Co2CuGe2 (102) in #62 was studied in DFT (r2SCAN), where its surface energy equals 1.26 J/m².
InAl2P3 (010) in #9 was studied in DFT (r2SCAN), where its surface energy equals 0.88 J/m².